Computed values

LAK on r2SCAN geometries predicts that a Ga atom (bonded to 4 O; 3.04 Å from the defect) at an O vacancy holding one H (charge -1; as H on metal; the missing O was bonded to 3 In and 1 Ga; nearest metals Zn at 1.4 Å, In at 1.8 Å, In at 2.3 Å, Ga at 3.0 Å and Ga at 3.5 Å) in amorphous InGaZnO4 of low density (5.53 g/cm³) (remark: such values missed their lab check; a learned potential made the glass; metals trap two of the electrons, and in HSE06 such forms are almost never as stable as charge +1; includes a lasting rearrangement of the glass) has a ⁷¹Ga NMR quadrupolar coupling parameter C_Q of -7.1 MHz.
HSE06 on r2SCAN geometries gives a Ga atom (bonded to 4 O at 1.81 to 1.90 Å) in am-Ga2O3 (defect-free, quenched sample 2) (remark: such values missed their lab check; a learned potential made the glass) a ⁷¹Ga NMR quadrupolar coupling parameter C_Q of 27.6 MHz.
r2SCAN meta-GGA predicts that a Ga atom (bonded to 4 O at 1.84 to 1.95 Å) in non-crystalline In-Ga oxide of metal composition In:Ga = 2:1 (defect-free, quenched sample 2) (remark: such values missed their lab check; a learned potential made the glass) has a ⁷¹Ga NMR quadrupolar coupling parameter C_Q of 26.7 MHz and an asymmetry ηQ of the quadrupole coupling tensor of 0.26.
r2SCAN meta-GGA gives a Ga atom (neighbours O at 1.82, 1.85 and 1.86 Å; H at 1.65 Å; nearest metal Ga at 2.98 Å; 1.65 Å from the defect) at an O vacancy holding one H (charge +1; as H on metal; the missing O was bonded to 1 In and 2 Ga; nearest metals Ga at 1.8 Å, In at 1.9 Å, Ga at 2.2 Å, Ga at 3.6 Å and Ga at 3.7 Å) in amorphous InGaZnO_x (In/Ga/Zn molar ratio 1/2/1) (remark: such values missed their lab check; a learned potential made the glass; includes a lasting rearrangement of the glass) a ⁷¹Ga NMR quadrupolar coupling parameter C_Q of -17.3 MHz and an asymmetry ηQ of the quadrupole coupling tensor of 0.74.
r2SCAN with semicore states predicts that a Ga atom (bonded to 5 O at 1.86 to 2.08 Å) in amorphous InGaZnO_x (In/Ga/Zn molar ratio 1/3/2) (defect-free, quenched sample 5) (remark: such values missed their lab check; a learned potential made the glass) has a ⁷¹Ga NMR quadrupolar coupling parameter C_Q of 12.7 MHz.
HSE06 on r2SCAN geometries predicts that a Ga atom (neighbours O at 1.80, 1.85, 1.85 and 1.87 Å; nearest metal Ga at 2.93 Å; 3.14 Å from the defect) at interstitial H (charge +1; as a hydroxyl; nearest metals Zn at 2.3 Å, Ga at 2.4 Å, Ga at 2.8 Å, Zn at 3.0 Å and Zn at 3.1 Å) in non-crystalline Ga-Zn oxide of metal composition Ga:Zn = 1:2 (remark: such values missed their lab check; a learned potential made the glass; includes a lasting rearrangement of the glass; the sign means little, as η is near 1) has a ⁷¹Ga NMR quadrupolar coupling parameter C_Q of 9.8 MHz and an asymmetry ηQ of the quadrupole coupling tensor of 0.90.
HSE06 on r2SCAN geometries gives a Ga atom (bonded to 4 O; 2.94 Å from the defect) at interstitial H (charge -1; as H on metal; nearest metals In at 1.8 Å, Ga at 2.7 Å, In at 2.8 Å, Ga at 2.9 Å and Ga at 3.1 Å) in amorphous In-Ga oxide (In:Ga = 1:1) (remark: such values missed their lab check; a learned potential made the glass; usually not the lowest form at this charge) a ⁷¹Ga NMR quadrupolar coupling parameter C_Q of 26.1 MHz.
r2SCAN meta-GGA gives a Ga atom (bonded to 4 O; 3.99 Å from the defect) at an O vacancy (charge +2; the missing O was bonded to 1 In, 1 Ga and 2 Zn; nearest metals Zn at 2.4 Å, In at 2.4 Å, Zn at 2.6 Å, Ga at 2.8 Å and Ga at 3.6 Å) in amorphous InGaZnO_x (In/Ga/Zn molar ratio 1/1/2) (remark: such values missed their lab check; a learned potential made the glass; includes a lasting rearrangement of the glass) a ⁷¹Ga NMR quadrupolar coupling parameter C_Q of 10.6 MHz and an asymmetry ηQ of the quadrupole coupling tensor of 0.48.
LAK on r2SCAN geometries gives a Ga atom (bonded to 4 O at 1.80 to 1.89 Å) (the higher in coupling of 2 such) in non-crystalline Ga-Zn oxide of metal composition Ga:Zn = 2:1 (defect-free, quenched sample 2) (remark: such values missed their lab check; a learned potential made the glass; the sign means little, as η is near 1) a ⁷¹Ga NMR quadrupolar coupling parameter C_Q of -10.8 MHz.
LAK on r2SCAN geometries predicts that a Ga atom (bonded to 4 O; 2.12 Å from the defect) at an O vacancy (charge +2; the missing O was bonded to 1 Ga and 2 Zn; nearest metals Zn at 2.0 Å, Ga at 2.1 Å, Zn at 2.3 Å, In at 3.5 Å and Ga at 3.6 Å) in amorphous InGaZnO_x (In/Ga/Zn molar ratio 4/2/3) (remark: such values missed their lab check; a learned potential made the glass) has a ⁷¹Ga NMR quadrupolar coupling parameter C_Q of -17.9 MHz.
HSE06 on r2SCAN geometries gives a Ga atom (bonded to 5 O; 2.47 Å from the defect) at interstitial H (charge +1; as a hydroxyl; nearest metals Ga at 2.4 Å, In at 2.5 Å, Ga at 2.5 Å, Zn at 2.6 Å and Ga at 2.9 Å) in amorphous In-Ga-Zn oxide (In:Ga:Zn = 2:2:1) (remark: such values missed their lab check; a learned potential made the glass) a ⁷¹Ga NMR quadrupolar coupling parameter C_Q of 17.6 MHz.
LAK on r2SCAN geometries predicts that a Ga atom (bonded to 4 O; 2.37 Å from the defect) at interstitial H (charge -1; as a hydroxyl; nearest metals Ga at 2.4 Å, Zn at 2.5 Å, In at 2.6 Å, Zn at 2.7 Å and Ga at 3.1 Å) in amorphous InGaZnO_x (In/Ga/Zn molar ratio 2/1/1) (remark: such values missed their lab check; a learned potential made the glass; metals trap two of the electrons, and in HSE06 such forms are almost never as stable as charge +1; includes a lasting rearrangement of the glass) has a ⁷¹Ga NMR quadrupolar coupling parameter C_Q of -15.3 MHz.